Calculated properties

Calculations on the band of the antisymmetric Si-C stretch of CH3 bonded to Si (mixed with the skeletal bend at Si bonded to two C, Cl and O; one mode per cell) at the reacting site after the step O-H* + SiMe3Cl → O-SiMe2Cl* + CH4 on amorphous SiO2 with 4.1 OH per nm² (1.5 nm² cell) with PBEsol (remark: such values missed their lab check in r2SCAN+rVV10; one small patch, and a learned potential made the glass; the product may have lower forms) yield a band position (harmonic approximation) of 798 1/cm.